Simulation summary

With r²SCAN+rVV10, we obtain for Cs7Zn12InSe16 (P1) a theoretical band gap of 2.13 eV.